{"formula": "ordered In0.5Ga1.5O3", "sg": "R3", "case": "neutral In on the Ga site (site 2 of 3), 40-atom cell, from the pure elements", "xc": "GGA-PBEsol", "formation energy [eV]": 1.01}
{"formula": "MgZnSnGeO6", "sg": "R3", "xc": "rigid-ion Morse (force field)", "V/N [Å3/atom]": 10.6}
{"formula": "Co2Cu3", "sg": "R-3m", "xc": "MACE-MPA-0 (machine-learned potential)", "B0 [GPa]": 157}
{"formula": "Ag2IrPt", "sg": "Pmm2", "xc": "GGA-PBE", "spin polarization near the Fermi level [%]": -4.09, "maximum local spin moment [Bohr magnetons]": 0.171}
{"formula": "Fe3Pt", "case": "film, in (111) orientation,, about 9 Å thick, with Mn for the outermost Fe", "xc": "GGA-PBEsol", "density of states within about 0.2 eV of the Fermi energy [states/eV per atom]": 1.080, "spin polarization near the Fermi level [%]": -61.69, "maximum local spin moment [Bohr magnetons]": 3.739}
{"formula": "La7Sc", "sg": "P-6m2", "xc": "GGA-PBEsol", "formation energy per atom [eV/atom]": 0.05}
{"formula": "GeSiO4", "sg": "Cmmm", "case": "neutral O vacancy (next to 1 Ge and 2 Si), under +1.6% of biaxial strain in the (001) plane ({001} on the underlying tetragonal axes), 24-atom cell, from the pure elements", "xc": "LDA", "remark": "doubtful: it includes the strain energy of another functional's geometry", "formation energy [eV]": 5.01}
{"formula": "CaMg5Te6", "sg": "Cm", "case": "Ga-on-Mg substitution (site 5 of 5), 10% Ga", "xc": "HSEsol", "remark": "doubtful", "total magnetization of the cell [Bohr magnetons]": 0.000, "maximum local spin moment [Bohr magnetons]": 0.000}